YBiNi$_2$O$_6$ (space group R3), T = 300 K by r2SCAN+U → lattice thermal conductivity 8.3 W m⁻¹ K⁻¹, lattice thermal conductivity κ$_l$ in the absence of isotopic disorder 8.4 W m⁻¹ K⁻¹, lattice thermal conductivity of a polycrystal with 100 nm grains 4.6 W m⁻¹ K⁻¹, lattice thermal diffusivity α$_L$ 3.0 mm²/s, isochoric heat capacity per unit volume 2.77 MJ/(m³ K), heat-capacity-weighted anharmonic linewidth-to-frequency ratio in percent 1.7